First-principles data

| formula | symmetry | case | functional | result |
|---|---|---|---|---|
| CaSnSb2S6 | C2/c | - | r2SCAN | calculated density 3.61 g cm⁻³; crystal binding energy relative to isolated atoms 3.50 eV atom⁻¹ |
| trigonal Fe₈TaHf₃ | P3m1 | (01-11) slab | r2SCAN | surface energy γ 2.69 J/m2 |